DFT results

## Ca2HfZrO6 in R3
DFT-r2SCAN results
cell volume per atom: 13.1 Å³ per atom

## GaAl3N4 in P63mc
rev-vdW-DF2 results
net spin moment: 0.00 Bohr magnetons per atom

## Zn2Mo3O8 in P63mc
r2SCAN+U+rVV10 results
shear modulus μ: 76 GPa
elastic modulus: 202 GPa

## Y2Sc3RuSn2 in P4/mmm
DFT-r2SCAN results
bulk modulus B_0: 76 GPa

## CuNb8Si2S16F6 in R3m
vdW-DF3-opt2 results
net spin moment: 0.00 Bohr magnetons per atom

## Lu15IrO24 in R-3
G0W0 with the Bethe-Salpeter equation (from r2SCAN) results
lowest zero-momentum exciton energy E_X (G0W0/BSE): 2.49 eV

## PoO(TeO3) in C2/c
r2SCAN+rVV10 results
formation energy: -1.12 eV atom⁻¹

## W3TeS5 in C2/m, pair: S Te
a learned potential results
energy cost of the most favorable two-atom site exchange from a machine learning interatomic potential, in cells relaxed by that potential and not by DFT: 0.03 eV
energy above the parent crystal of the most favorable other chemical ordering, from a machine-learning interatomic potential in cells optimized by it and not by DFT (smallest cells, or any if clearly below the parent): 0.0 meV atom⁻¹

## Eu2Pd3Ag14(10-10) in R-3m
DFT-r2SCAN results
surface formation energy: 1.01 J m⁻²

## LaMg2P2 in P-3m1
DFT-r2SCAN results
net spin moment: 0.00 Bohr magnetons per atom

## CuRe2O8 in P-1
r2SCAN+U+rVV10 results
shear modulus μ: 16 GPa
elastic modulus: 39 GPa

## Na3CuNb2Sb2O12(001) in P-1, on: cation
DFT-r2SCAN results
cation-site CO adsorption energy: -1.30 eV
cation-site H2O adsorption energy: -0.53 eV
adsorption energy difference (CO minus H2O) at a metal or metalloid cation site: -0.76 eV

## Ba3Sc2O5I2 in I4/mmm
DFT-HSE06 results
theoretical E_g^dir: 4.99 eV

## Bi2Te2S in P-3m1
rev-vdW-DF2 results
density ρ: 7.26 g/cc
experiment: Bi2Te2S (tetradymite, R-3m): density = 7.3 g/cm³

## HfNiAl in Imma
DFT-r2SCAN results
shear modulus μ: 93 GPa
elastic modulus: 233 GPa

## Cu2ZnSiTe4(010) in Pc
DFT-r2SCAN results
VBM depth below vacuum: 4.81 eV

## Mg11InSe8S4 in P1
HSEsol results
bandgap calculated with spin–orbit coupling (SOC): 1.37 eV
signed distance to the hull of all other phases (positive above): 83 meV atom⁻¹

## Sc5SnB8Sb in P3m1
r2SCAN+rVV10 results
bulk modulus B_0: 133 GPa

## Hf3GeO8 in P-1
DFT-r2SCAN results
net spin moment: 0.00 Bohr magnetons per atom

## NaCaLa4Pt6As6 in C2
DFT-r2SCAN results
bulk modulus B_0: 104 GPa

## YbTi8O6 in P2/m
DFT-r2SCAN results
formation energy: -2.32 eV atom⁻¹

## Nd2Mn2O7 in Fd-3m, (110) surface
DFT-r2SCAN results
remark: may be polar
surface formation energy: 1.19 J m⁻²

## In2Nb3HS6 in P-3c1
DFT-HSE06 results
theoretical band gap E_g: 0.00 eV

## CaLu2ZrS6 in C2/c
r2SCAN+rVV10 results
density ρ: 4.59 g/cc
signed distance to the hull of all other phases (positive above): 12 meV atom⁻¹
cohesive energy per atom: 5.79 eV atom⁻¹